Relaxed structures from a DFT study of interstitial N at the threading edge (a-type) dislocation in GaN (P63mc)

They can include metastable forms and reference structures, such as a clean host or a free molecule. Learned potentials proposed many of the starting structures, and made any amorphous part.

The defect in the dipole's cell (Ga340N341, charge +1), relaxed in r2SCAN:
681
Lattice="27.1054 0 -0.0001 1.511 27.6512 -0.0001 0 0 10.3674" pbc="T T T"
Ga 19.52 1.548 0.001
Ga 16.19 1.609 0
Ga 22.858 1.599 0
Ga 12.816 1.775 0
Ga 26.25 1.76 0
Ga 2.557 1.942 -0.001
Ga 9.424 1.953 -0.001
Ga 7.866 4.756 -0.001
Ga 17.973 9.805 -0.001
Ga 21.074 9.772 -0.001
Ga 24.165 9.849 -0.001
Ga 19.518 12.543 0
Ga 22.581 12.565 0
Ga 16.489 12.685 0
Ga 18.03 15.404 0.001
Ga 24.042 15.448 0.001
Ga 15.063 15.657 0
Ga 26.997 15.76 0
Ga 12.071 15.859 0.001
Ga 2.905 15.969 0
Ga 9.044 16.012 0
Ga 5.972 16.053 -0.001
Ga 19.594 18.023 0.012
Ga 22.47 18.04 0.011
Ga 16.682 18.416 0.007
Ga 25.378 18.477 0.007
Ga 13.671 18.605 0.004
Ga 1.3 18.683 0.004
Ga 10.61 18.748 0.002
Ga 4.39 18.796 0.002
Ga 7.506 18.816 0.001
Ga 18.554 21.174 0.033
Ga 23.504 21.199 0.032
Ga 15.466 21.305 0.005
Ga 26.607 21.352 0.005
Ga 2.695 21.498 0.002
Ga 9.106 21.548 0.001
Ga 12.297 21.457 0.002
Ga 5.902 21.564 0.001
Ga 21.031 23.634 0.027
Ga 17.486 23.927 0.01
Ga 24.585 23.947 0.011
Ga 14.116 24.095 0.004
Ga 27.975 24.119 0.004
Ga 10.795 24.238 0.001
Ga 4.209 24.255 0.001
Ga 7.506 24.294 0
Ga 19.347 26.479 0.004
Ga 22.717 26.481 0.004
Ga 15.928 26.674 0.005
Ga 26.152 26.679 0.005
Ga 12.544 26.85 0.002
Ga 2.451 26.854 0.002
Ga 5.837 27.003 -0.001
Ga 9.172 27.002 -0.001
N 2.091 7.361 1.95
N 5.212 7.796 1.948
N 6.78 7.807 1.949
N 17.978 9.818 1.944
N 21.077 9.782 1.943
N 24.169 9.861 1.942
N 14.907 9.955 1.946
N 11.879 10.145 1.943
N 27.209 10.055 1.941
N 3.034 10.376 1.921
N 8.943 10.418 1.921
N 5.988 10.65 1.897
N 19.526 12.565 1.935
N 22.573 12.586 1.934
N 16.504 12.708 1.941
N 25.581 12.778 1.938
N 13.509 12.916 1.943
N 1.435 13.067 1.935
N 10.533 13.135 1.936
N 4.438 13.293 1.927
N 7.527 13.314 1.927
N 21.037 15.298 1.917
N 18.047 15.436 1.933
N 24.022 15.48 1.932
N 15.081 15.685 1.944
N 26.975 15.783 1.94
N 12.086 15.88 1.942
N 2.888 15.99 1.938
N 9.057 16.032 1.939
N 5.971 16.069 1.938
N 19.58 18.108 1.909
N 22.479 18.125 1.908
N 16.687 18.443 1.946
N 25.37 18.501 1.943
N 13.677 18.623 1.947
N 1.292 18.698 1.945
N 4.387 18.804 1.945
N 7.51 18.824 1.945
N 10.618 18.76 1.946
N 19.521 1.525 1.966
N 16.194 1.583 1.966
N 22.855 1.57 1.966
N 12.817 1.748 1.965
N 26.251 1.728 1.964
N 2.561 1.915 1.966
N 9.42 1.93 1.967
N 5.994 2.093 1.973
N 17.883 4.276 1.959
N 21.163 4.262 1.959
N 24.47 4.334 1.959
N 14.589 4.37 1.96
N 0.729 4.497 1.962
N 11.243 4.536 1.962
N 4.167 4.71 1.97
N 7.818 4.729 1.971
N 19.524 7.009 1.952
N 22.732 7.031 1.952
N 16.324 7.074 1.953
N 25.953 7.145 1.952
N 13.122 7.212 1.954
N 9.893 7.413 1.951
N 18.563 21.154 1.966
N 23.491 21.176 1.965
N 15.466 21.306 1.959
N 26.604 21.348 1.958
N 2.694 21.49 1.954
N 9.108 21.543 1.953
N 12.299 21.454 1.955
N 5.903 21.557 1.953
N 21.03 23.616 1.999
N 17.498 23.887 1.976
N 24.572 23.902 1.976
N 14.122 24.07 1.964
N 27.969 24.089 1.964
N 4.205 24.231 1.961
N 10.801 24.219 1.961
N 7.506 24.276 1.96
N 19.35 26.45 1.976
N 22.714 26.45 1.976
N 15.935 26.639 1.969
N 26.146 26.638 1.969
N 2.447 26.821 1.965
N 12.549 26.821 1.965
N 5.832 26.975 1.966
N 9.178 26.975 1.966
Ga 19.882 19.924 2.501
Ga 22.175 19.941 2.499
Ga 17.85 0.669 2.593
Ga 21.192 0.668 2.593
Ga 14.469 0.831 2.594
Ga 24.588 0.828 2.594
Ga 0.891 1.008 2.594
Ga 11.081 1.011 2.594
Ga 4.309 1.179 2.591
Ga 7.679 1.18 2.591
Ga 16.218 3.436 2.591
Ga 19.52 3.377 2.592
Ga 22.829 3.42 2.591
Ga 12.881 3.591 2.591
Ga 26.185 3.568 2.591
Ga 2.483 3.756 2.595
Ga 9.498 3.773 2.595
Ga 5.995 3.972 2.596
Ga 17.909 6.12 2.591
Ga 21.134 6.105 2.591
Ga 14.686 6.215 2.59
Ga 24.372 6.175 2.59
Ga 0.528 6.333 2.589
Ga 11.449 6.378 2.589
Ga 3.818 6.533 2.59
Ga 8.175 6.555 2.591
Ga 19.519 8.847 2.592
Ga 16.401 8.914 2.593
Ga 22.649 8.867 2.592
Ga 25.757 8.979 2.593
Ga 13.323 9.055 2.593
Ga 1.701 9.185 2.594
Ga 10.291 9.245 2.594
Ga 4.611 9.552 2.586
Ga 7.378 9.569 2.586
Ga 17.977 11.646 2.592
Ga 21.057 11.607 2.591
Ga 24.133 11.688 2.592
Ga 14.943 11.796 2.592
Ga 27.154 11.894 2.59
Ga 11.944 11.994 2.59
Ga 3.009 12.195 2.589
Ga 8.972 12.238 2.589
Ga 5.989 12.405 2.588
Ga 19.508 14.374 2.59
Ga 22.578 14.395 2.589
Ga 16.492 14.536 2.592
Ga 25.589 14.604 2.59
Ga 13.518 14.761 2.591
Ga 1.444 14.895 2.59
Ga 10.526 14.966 2.59
Ga 4.45 15.095 2.592
Ga 7.507 15.117 2.591
Ga 21.036 17.078 2.587
Ga 18.041 17.248 2.59
Ga 24.03 17.291 2.589
Ga 15.114 17.528 2.593
Ga 26.953 17.616 2.593
Ga 12.104 17.716 2.592
Ga 2.871 17.811 2.593
Ga 5.956 17.889 2.592
Ga 9.048 17.854 2.592
Ga 16.941 20.264 2.611
Ga 25.122 20.315 2.611
Ga 1.143 20.521 2.594
Ga 13.831 20.455 2.593
Ga 4.319 20.63 2.591
Ga 10.678 20.59 2.591
Ga 7.503 20.652 2.591
Ga 19.142 22.927 2.607
Ga 22.922 22.946 2.606
Ga 15.74 23.129 2.592
Ga 26.338 23.167 2.592
Ga 2.575 23.319 2.591
Ga 12.419 23.286 2.59
Ga 5.868 23.39 2.59
Ga 9.139 23.378 2.59
Ga 21.031 25.537 2.594
Ga 17.59 25.725 2.598
Ga 24.48 25.738 2.598
Ga 14.196 25.905 2.594
Ga 27.895 25.921 2.594
Ga 4.173 26.071 2.592
Ga 7.505 26.119 2.591
Ga 10.831 26.061 2.592
N 17.913 6.125 4.544
N 21.127 6.111 4.544
N 14.712 6.215 4.543
N 24.347 6.181 4.542
N 0.446 6.325 4.538
N 11.535 6.365 4.539
N 3.56 6.492 4.518
N 8.438 6.512 4.519
N 19.516 8.843 4.537
N 16.404 8.905 4.536
N 22.642 8.863 4.536
N 13.342 9.04 4.535
N 25.74 8.969 4.533
N 1.661 9.167 4.529
N 10.333 9.222 4.53
N 4.539 9.538 4.498
N 7.453 9.555 4.498
N 17.969 11.633 4.531
N 21.056 11.597 4.531
N 24.139 11.675 4.53
N 14.938 11.782 4.534
N 27.158 11.881 4.53
N 11.942 11.976 4.534
N 3.005 12.191 4.52
N 8.979 12.233 4.521
N 5.99 12.37 4.508
N 19.5 14.353 4.521
N 22.588 14.375 4.52
N 16.491 14.528 4.53
N 25.592 14.598 4.528
N 13.514 14.745 4.535
N 1.447 14.887 4.529
N 10.521 14.955 4.531
N 4.455 15.08 4.525
N 7.5 15.101 4.526
N 21.038 17.02 4.501
N 18.08 17.25 4.518
N 23.994 17.294 4.516
N 15.14 17.517 4.538
N 26.928 17.61 4.535
N 12.114 17.706 4.538
N 2.862 17.804 4.536
N 9.047 17.846 4.536
N 5.951 17.883 4.535
N 20.237 19.868 4.524
N 21.822 19.88 4.523
N 28.193 20.52 4.549
N 4.301 20.634 4.545
N 10.695 20.589 4.546
N 7.502 20.655 4.545
N 17.847 0.689 4.562
N 21.195 0.69 4.561
N 14.47 0.852 4.558
N 24.585 0.854 4.557
N 0.888 1.034 4.557
N 11.084 1.032 4.558
N 4.313 1.21 4.561
N 7.674 1.21 4.561
N 19.519 3.391 4.553
N 22.827 3.439 4.552
N 16.219 3.45 4.553
N 12.89 3.604 4.552
N 26.176 3.587 4.552
N 2.469 3.77 4.559
N 9.513 3.783 4.559
N 5.995 4.031 4.572
N 17.114 20.251 4.562
N 24.954 20.305 4.561
N 13.889 20.45 4.551
N 19.196 22.937 4.579
N 22.87 22.957 4.578
N 15.77 23.132 4.56
N 26.309 23.174 4.559
N 2.563 23.334 4.554
N 12.431 23.296 4.554
N 5.864 23.404 4.551
N 9.141 23.389 4.551
N 21.031 25.565 4.574
N 17.599 25.74 4.565
N 24.472 25.756 4.565
N 14.202 25.923 4.559
N 27.888 25.944 4.558
N 4.173 26.096 4.557
N 7.505 26.139 4.555
N 10.83 26.082 4.557
Ga 4.885 7.714 5.083
Ga 7.111 7.73 5.084
Ga 19.52 1.55 5.184
Ga 16.189 1.611 5.184
Ga 22.859 1.601 5.184
Ga 12.818 1.772 5.183
Ga 26.249 1.758 5.184
Ga 2.557 1.94 5.183
Ga 9.425 1.952 5.183
Ga 5.995 2.127 5.18
Ga 17.882 4.29 5.181
Ga 21.161 4.278 5.181
Ga 14.593 4.384 5.179
Ga 24.464 4.353 5.179
Ga 0.71 4.511 5.176
Ga 11.263 4.547 5.176
Ga 4.122 4.738 5.182
Ga 7.866 4.756 5.183
Ga 19.522 7.011 5.18
Ga 22.719 7.034 5.179
Ga 16.335 7.073 5.179
Ga 25.909 7.145 5.177
Ga 13.167 7.208 5.177
Ga 1.945 7.352 5.177
Ga 10.043 7.401 5.177
Ga 17.973 9.805 5.183
Ga 21.074 9.771 5.183
Ga 24.165 9.849 5.183
Ga 14.91 9.941 5.182
Ga 27.195 10.043 5.182
Ga 11.895 10.128 5.182
Ga 3.014 10.373 5.176
Ga 8.969 10.414 5.176
Ga 5.99 10.573 5.164
Ga 19.518 12.541 5.184
Ga 22.581 12.563 5.184
Ga 16.494 12.69 5.182
Ga 25.591 12.762 5.181
Ga 13.498 12.893 5.182
Ga 1.447 13.054 5.18
Ga 10.525 13.122 5.181
Ga 4.454 13.263 5.18
Ga 7.514 13.284 5.18
Ga 21.038 15.252 5.185
Ga 18.048 15.418 5.182
Ga 24.024 15.463 5.181
Ga 15.071 15.661 5.184
Ga 26.988 15.765 5.184
Ga 12.075 15.861 5.184
Ga 2.9 15.971 5.184
Ga 9.045 16.013 5.184
Ga 5.971 16.054 5.183
Ga 19.64 18.094 5.176
Ga 22.423 18.112 5.176
Ga 16.717 18.414 5.192
Ga 25.343 18.476 5.192
Ga 13.689 18.605 5.188
Ga 1.282 18.683 5.188
Ga 10.617 18.748 5.186
Ga 4.383 18.796 5.185
Ga 7.507 18.816 5.185
Ga 18.817 21.122 5.189
Ga 23.242 21.146 5.188
Ga 15.547 21.297 5.186
Ga 26.528 21.344 5.186
Ga 2.67 21.495 5.184
Ga 9.112 21.546 5.184
Ga 12.323 21.453 5.184
Ga 5.897 21.562 5.184
Ga 21.031 23.696 5.208
Ga 17.508 23.903 5.195
Ga 24.563 23.922 5.196
Ga 14.129 24.085 5.187
Ga 27.962 24.11 5.187
Ga 10.8 24.235 5.184
Ga 4.204 24.251 5.184
Ga 7.506 24.292 5.184
Ga 19.344 26.488 5.189
Ga 22.719 26.491 5.189
Ga 15.933 26.667 5.188
Ga 26.147 26.671 5.188
Ga 12.547 26.846 5.185
Ga 2.448 26.85 5.185
Ga 5.836 27.001 5.183
Ga 9.173 26.999 5.183
N 19.521 1.524 7.15
N 12.818 1.747 7.148
N 26.25 1.728 7.148
N 2.56 1.915 7.15
N 17.883 4.275 7.143
N 21.163 4.261 7.143
N 24.469 4.333 7.143
N 14.589 4.369 7.144
N 0.729 4.496 7.145
N 11.243 4.536 7.146
N 19.524 7.009 7.136
N 22.732 7.03 7.135
N 16.324 7.073 7.136
N 25.953 7.144 7.136
N 13.122 7.211 7.137
N 2.091 7.361 7.133
N 9.893 7.413 7.134
N 5.212 7.796 7.131
N 6.78 7.807 7.132
N 17.977 9.816 7.128
N 21.077 9.781 7.127
N 24.169 9.859 7.126
N 14.907 9.954 7.129
N 11.879 10.144 7.127
N 27.209 10.053 7.124
N 3.034 10.376 7.104
N 8.943 10.418 7.105
N 5.988 10.65 7.081
N 19.525 12.562 7.119
N 22.573 12.584 7.119
N 16.503 12.705 7.123
N 25.582 12.775 7.12
N 13.509 12.915 7.127
N 1.436 13.066 7.119
N 10.533 13.135 7.12
N 4.438 13.293 7.11
N 7.527 13.314 7.111
N 21.037 15.291 7.107
N 18.045 15.429 7.115
N 24.024 15.472 7.113
N 15.08 15.684 7.128
N 26.977 15.782 7.124
N 12.085 15.88 7.126
N 2.888 15.99 7.122
N 9.057 16.032 7.122
N 5.971 16.069 7.121
N 19.571 18.105 7.097
N 22.489 18.123 7.096
N 16.683 18.437 7.128
N 25.374 18.495 7.127
N 13.676 18.623 7.13
N 1.294 18.697 7.128
N 4.388 18.804 7.128
N 7.51 18.824 7.128
N 10.618 18.76 7.129
N 18.594 21.131 7.13
N 23.46 21.153 7.129
N 15.469 21.308 7.132
N 26.602 21.35 7.131
N 2.693 21.491 7.134
N 9.108 21.544 7.136
N 12.3 21.454 7.135
N 5.903 21.557 7.135
N 14.123 24.069 7.147
N 27.969 24.088 7.147
N 4.205 24.231 7.144
N 10.801 24.219 7.144
N 7.506 24.276 7.144
N 2.447 26.82 7.148
N 12.549 26.82 7.148
N 5.832 26.975 7.149
N 9.178 26.975 7.15
N 16.194 1.582 7.151
N 22.855 1.569 7.15
N 9.421 1.929 7.15
N 5.994 2.093 7.156
N 4.167 4.71 7.153
N 7.818 4.729 7.155
N 21.031 23.612 7.187
N 17.498 23.878 7.159
N 24.572 23.893 7.159
N 19.351 26.447 7.161
N 22.713 26.447 7.161
N 15.935 26.637 7.152
N 26.145 26.636 7.151
Ga 21.036 17.077 7.749
Ga 19.894 19.903 7.688
Ga 22.165 19.919 7.686
Ga 17.851 0.667 7.778
Ga 21.191 0.666 7.778
Ga 14.469 0.83 7.777
Ga 24.587 0.827 7.777
Ga 0.891 1.007 7.777
Ga 11.081 1.01 7.777
Ga 4.309 1.179 7.774
Ga 7.679 1.18 7.774
Ga 16.218 3.435 7.775
Ga 19.52 3.376 7.775
Ga 22.829 3.42 7.775
Ga 12.881 3.59 7.775
Ga 26.185 3.567 7.775
Ga 2.483 3.755 7.779
Ga 9.498 3.773 7.779
Ga 5.995 3.972 7.779
Ga 17.908 6.12 7.775
Ga 21.134 6.104 7.774
Ga 14.686 6.215 7.774
Ga 24.372 6.175 7.773
Ga 0.528 6.333 7.772
Ga 11.449 6.378 7.772
Ga 3.818 6.533 7.773
Ga 8.175 6.555 7.774
Ga 19.519 8.846 7.776
Ga 16.401 8.913 7.777
Ga 22.649 8.866 7.776
Ga 25.757 8.978 7.777
Ga 13.323 9.054 7.777
Ga 1.701 9.185 7.777
Ga 10.291 9.245 7.777
Ga 4.611 9.552 7.77
Ga 7.378 9.569 7.769
Ga 17.977 11.645 7.776
Ga 21.057 11.605 7.775
Ga 24.133 11.687 7.775
Ga 14.942 11.795 7.775
Ga 27.155 11.892 7.773
Ga 11.944 11.994 7.774
Ga 3.01 12.194 7.773
Ga 8.972 12.238 7.773
Ga 5.989 12.404 7.772
Ga 19.506 14.371 7.773
Ga 22.58 14.392 7.772
Ga 16.49 14.533 7.772
Ga 25.591 14.601 7.771
Ga 13.517 14.76 7.774
Ga 1.445 14.894 7.774
Ga 10.525 14.965 7.774
Ga 4.45 15.095 7.775
Ga 7.507 15.117 7.775
Ga 18.037 17.239 7.765
Ga 24.034 17.281 7.764
Ga 15.111 17.527 7.777
Ga 26.956 17.614 7.777
Ga 12.103 17.716 7.775
Ga 2.873 17.811 7.776
Ga 5.956 17.889 7.775
Ga 9.048 17.854 7.775
Ga 16.94 20.262 7.767
Ga 25.124 20.313 7.767
Ga 1.144 20.521 7.77
Ga 13.83 20.455 7.77
Ga 4.32 20.631 7.772
Ga 10.678 20.59 7.772
Ga 7.503 20.652 7.773
Ga 19.132 22.915 7.796
Ga 22.931 22.933 7.796
Ga 15.737 23.128 7.776
Ga 26.341 23.165 7.776
Ga 2.576 23.319 7.773
Ga 12.418 23.286 7.773
Ga 5.869 23.39 7.773
Ga 9.139 23.378 7.773
Ga 21.031 25.53 7.788
Ga 17.591 25.721 7.778
Ga 24.48 25.734 7.778
Ga 14.196 25.905 7.777
Ga 27.895 25.921 7.777
Ga 4.173 26.071 7.775
Ga 7.505 26.119 7.774
Ga 10.831 26.061 7.775
N 17.849 0.683 9.746
N 21.192 0.684 9.746
N 14.468 0.856 9.741
N 24.587 0.858 9.74
N 0.889 1.038 9.741
N 11.082 1.035 9.741
N 4.313 1.212 9.745
N 7.674 1.211 9.745
N 16.22 3.449 9.736
N 19.519 3.389 9.737
N 22.826 3.437 9.736
N 12.889 3.606 9.736
N 26.176 3.588 9.735
N 2.469 3.771 9.742
N 9.512 3.784 9.743
N 17.913 6.124 9.728
N 21.127 6.111 9.728
N 14.712 6.214 9.727
N 24.346 6.181 9.726
N 0.446 6.325 9.722
N 11.535 6.365 9.723
N 3.561 6.492 9.702
N 8.438 6.512 9.703
N 19.517 8.843 9.72
N 16.404 8.905 9.72
N 22.642 8.864 9.719
N 13.341 9.039 9.719
N 25.74 8.969 9.717
N 1.662 9.166 9.712
N 10.333 9.222 9.714
N 4.54 9.537 9.681
N 7.454 9.554 9.682
N 17.969 11.634 9.715
N 21.056 11.6 9.714
N 24.139 11.676 9.713
N 14.935 11.778 9.717
N 27.161 11.877 9.714
N 11.94 11.974 9.717
N 3.006 12.189 9.704
N 8.978 12.231 9.705
N 5.99 12.368 9.692
N 19.498 14.36 9.706
N 22.59 14.381 9.705
N 16.48 14.519 9.712
N 25.604 14.589 9.71
N 13.508 14.74 9.718
N 1.454 14.883 9.712
N 10.518 14.953 9.714
N 4.458 15.078 9.709
N 7.5 15.099 9.709
N 21.037 17.043 9.675
N 18.039 17.234 9.697
N 24.035 17.277 9.696
N 15.117 17.51 9.722
N 26.952 17.602 9.719
N 12.102 17.703 9.721
N 2.873 17.8 9.718
N 9.043 17.844 9.719
N 5.954 17.881 9.718
N 16.969 20.254 9.725
N 25.099 20.308 9.723
N 13.839 20.449 9.729
N 1.136 20.52 9.727
N 4.315 20.633 9.727
N 10.679 20.589 9.728
N 7.501 20.654 9.727
N 15.748 23.139 9.747
N 26.332 23.181 9.746
N 2.571 23.337 9.737
N 12.421 23.299 9.738
N 5.867 23.405 9.735
N 9.139 23.391 9.735
N 17.59 25.753 9.745
N 24.48 25.769 9.744
N 14.197 25.93 9.741
N 27.893 25.951 9.741
N 4.175 26.099 9.74
N 7.505 26.141 9.739
N 10.828 26.085 9.74
N 5.995 4.032 9.755
N 19.9 19.912 9.812
N 22.164 19.926 9.81
N 19.136 22.933 9.764
N 22.928 22.954 9.763
N 21.031 25.533 9.764
Ga 4.885 7.713 10.266
Ga 7.111 7.73 10.268
Ga 5.991 10.572 10.348
N 21.029 20.48 10.271
Ga 5.995 2.128 10.363
Ga 17.883 4.289 10.365
Ga 21.161 4.277 10.365
Ga 14.594 4.383 10.362
Ga 24.463 4.352 10.363
Ga 0.71 4.512 10.36
Ga 11.262 4.547 10.36
Ga 4.122 4.738 10.366
Ga 19.522 7.012 10.364
Ga 22.718 7.034 10.363
Ga 16.335 7.073 10.363
Ga 25.909 7.144 10.361
Ga 13.167 7.207 10.361
Ga 1.946 7.351 10.361
Ga 10.043 7.401 10.361
Ga 14.909 9.939 10.366
Ga 27.196 10.04 10.366
Ga 11.894 10.127 10.365
Ga 3.014 10.372 10.36
Ga 8.968 10.414 10.36
Ga 25.595 12.756 10.366
Ga 13.496 12.891 10.366
Ga 1.449 13.052 10.364
Ga 10.524 13.12 10.365
Ga 4.455 13.262 10.363
Ga 7.514 13.283 10.364
Ga 21.038 15.254 10.365
